{"compound": "C6H6BrN5", "space_group": "P2_1", "method": "r2SCAN+rVV10", "electron effective mass mn* (density of states) [m_0]": 8.0, "effective DOS Nc (T = 300 K) [per cm³]": 5.7e+20, "E_CB2 − E_CB1 [eV]": 0.00, "hole effective mass mh* [m_0]": 10, "density-of-states mass md* for holes [m_0]": 7.4, "VB effective density of states at room temperature [per cm³]": 5.1e+20}
{"compound": "C16H20Cl2NiO10", "space_group": "P-1", "method": "r2SCAN+rVV10", "electric field gradient (EFG) Vzz at nickel nuclei [×10²¹ V/m²]": 2.32, "η of the EFG at Ni": 0.56, "size of the Ni NMR quadrupolar coupling CQ [MHz]": 9.10, "highest pure quadrupole resonance frequency of nickel [MHz]": 4.78, "electric field gradient (EFG) Vzz at chlorine nuclei [×10²¹ V/m²]": 35.4, "η of the EFG at Cl": 0.05}
{"compound": "Ru3ZrB", "space_group": "Pm-3m", "method": "r2SCAN", "calculated bandgap [eV]": 0.00}
{"compound": "VRb2Br4Cl2", "space_group": "I4/mmm", "method": "r2SCAN+U+rVV10", "formation energy [eV atom⁻¹]": -1.53}